{"compound": "ScAl₂InO₆", "space_group": "R3, #146", "system": "neutral aluminum monovacancy (site 2 of 2), 40 atoms per supercell, pure elements as reference", "method": "RPBE", "remark": "doubtful: it includes the strain energy of another functional's geometry", "E_form [eV]": 11.7}
{"compound": "rutile hafnium oxide", "system": "neutral oxygen monovacancy, 24-atom simulation cell, Hf-rich chemical potentials", "method": "PBEsol", "E_form [eV]": 1.6}
{"compound": "Hf₄C₃N", "space_group": "Pm-3m, #221", "system": "neutral nitrogen monovacancy, 32 atoms per supercell, pure elements as reference", "method": "PBEsol", "E_form [eV]": 4.2}
{"compound": "In₂Ga₃PAs₄", "space_group": "Cm, #8", "system": "neutral arsenic on the indium site (next to 1 As and 3 P), 30 atoms per supercell, pure elements as reference", "method": "PBE", "remark": "doubtful: it includes the strain energy of another functional's geometry", "E_form [eV]": 1.7}
{"compound": "1T-platinum diselenide", "system": "neutral platinum self-interstitial, -2% biaxial (0001) strain, 27-atom supercell, Pt-rich conditions", "method": "PBE", "remark": "doubtful: it includes the strain energy of another functional's geometry", "E_form [eV]": 2.8}
{"compound": "GaAlN2", "space_group": "P3m1", "system": "neutral Al-on-Ga antisite (site 1 of 3), 48-atom cell, from the pure elements", "method": "SevenNet-l3i5 (machine-learned potential)", "E_form [eV]": -1.9}
{"compound": "In2GaPAs2", "space_group": "P-4m2", "system": "neutral O interstitial, 24-atom cell, from the pure elements", "method": "LAK", "remark": "doubtful: it includes the strain energy of another functional's geometry", "E_form [eV]": -1.7}
{"compound": "Sn₂Si₄C₃Ge₃", "space_group": "P3m1, #156", "system": "neutral tin on the germanium site (site 2 of 3), 36 atoms per supercell, pure elements as reference", "method": "PET-OMat-S (machine-learned potential)", "E_form [eV]": 1.1}
{"compound": "2H-aluminum nitride", "system": "neutral oxygen interstitial, 48 atoms per supercell, pure elements as reference", "method": "PBEsol+D3(BJ)", "remark": "doubtful: it includes the strain energy of another functional's geometry", "E_form [eV]": 1.1}
{"compound": "ordered In₀.₅Ga₀.₅S", "space_group": "P-6m2, #187", "system": "neutral hydrogen interstitial, 32 atoms per supercell, pure elements as reference", "method": "PBE+D3(BJ)", "E_form [eV]": 1.4}
{"compound": "2H-CuGaO2", "space_group": "P63/mmc", "system": "neutral Li interstitial, 32-atom cell, from the pure elements", "method": "PET-MAD-S 1.6 (machine-learned potential)", "E_form [eV]": 0.1}
{"compound": "K₆Si₂O₇", "space_group": "P2₁/c, #14", "system": "neutral oxygen monovacancy (site 2 of 4), 30 atoms per supercell, pure elements as reference", "method": "PBEsol", "remark": "doubtful: it includes the strain energy of another functional's geometry", "E_form [eV]": 5.9}
{"compound": "ordered Al₀.₂₅In₀.₇₅P", "space_group": "P-43m, #215", "system": "neutral phosphorus monovacancy, 32 atoms per supercell, pure elements as reference", "method": "MACE-MPA-0 (machine-learned potential)", "E_form [eV]": 2.2}
{"compound": "ordered Si₀.₅Ge₀.₅C", "space_group": "P-4m2, #115", "system": "neutral carbon monovacancy (next to 4 Si), 32 atoms per supercell, pure elements as reference", "method": "r²SCAN", "E_form [eV]": 4.9}
{"compound": "Pd6GeSi2", "space_group": "P3", "system": "neutral Si vacancy (site 2 of 2), 27-atom cell, from the pure elements", "method": "MACE-MPA-0 (machine-learned potential)", "E_form [eV]": 2.4}
{"compound": "SnGeSeTe", "space_group": "R3m", "system": "neutral Ge-on-Te antisite, 28-atom cell, from the pure elements", "method": "MACE-MPA-0 (machine-learned potential)", "E_form [eV]": 1.2}
{"compound": "LiAg₃O₂", "space_group": "Ibam, #72", "system": "neutral oxygen monovacancy, 24 atoms per supercell, pure elements as reference", "method": "PBEsol", "remark": "doubtful: it includes the strain energy of another functional's geometry", "E_form [eV]": 2.1}
{"compound": "GeSi₅", "space_group": "I-4m2, #119", "system": "neutral germanium monovacancy, 30-atom simulation cell, Ge-rich chemical potentials", "method": "PBEsol", "E_form [eV]": 3.2}
{"compound": "selenium monosulfide (SeS)", "space_group": "C2, #5", "system": "neutral sulfur on the selenium site (site 1 of 2), 24-atom simulation cell, S-rich chemical potentials", "method": "PBEsol", "E_form [eV]": 0.1}
{"compound": "Zr₆P₂O", "space_group": "C2/m, #12", "system": "neutral zirconium monovacancy (15-fold site), 27 atoms per supercell, pure elements as reference", "method": "PET-OMat-S (machine-learned potential)", "E_form [eV]": 2.8}
{"compound": "xenotime-type lutetium phosphate", "system": "neutral oxygen monovacancy, 36 atoms per supercell, pure elements as reference", "method": "PBEsol", "E_form [eV]": 5.0}
{"compound": "Pb5Sn3Se8", "space_group": "P2/m", "system": "neutral Se vacancy (site 3 of 5), 32-atom cell, from the pure elements", "method": "LAK", "remark": "doubtful: it includes the strain energy of another functional's geometry", "E_form [eV]": 1.8}
{"compound": "MgPbSeTe", "space_group": "R3m", "system": "neutral Se vacancy, 28-atom cell, from the pure elements", "method": "SevenNet-l3i5 (machine-learned potential)", "E_form [eV]": 2.1}
{"compound": "Al₃As₂Sb", "space_group": "P3m1, #156", "system": "neutral aluminum monovacancy (next to 4 As), 24 atoms per supercell, pure elements as reference", "method": "PBE+D3(BJ)", "remark": "doubtful", "E_form [eV]": 3.3}